First-principles data

1. (001) facet of monoclinic-phase HfO₂, fluorinated to 7.6 bridging F per nm², N atom (bonded to H and 2 C, and to Hf of the surface; donating an H bond to O) of intact adsorbed HNMe2, coverage 0.95 per nm²: r2SCAN ΔSCF on r2SCAN+rVV10 geometries (remark: not checked against measurements; one of several forms of this termination; the surface is metastable, as it has a lower form) core-level N 1s binding-energy shift relative to N bonded to H and 2 C in gaseous HNMe2 0.74 eV, initial-state part of the N 1s shift (relative to N bonded to H and 2 C in gaseous HNMe2) 2.40 eV, final-state (screening) part of the N 1s shift (relative to N bonded to H and 2 C in gaseous HNMe2) -1.66 eV
2. non-crystalline TiO₂, one triplet O2 molecule, at one cell's lowest site, centred 1.99 Å from the nearest atom of the undisturbed glass, closest contact O to O 2.39 Å: r2SCAN on r2SCAN+rVV10 geometries (remark: not checked against measurements; a learned potential made the glass; the search can miss sites where the gas takes an electron or reacts) E(host + dissolved gas) − E(host) − E(free gas) 1.17 eV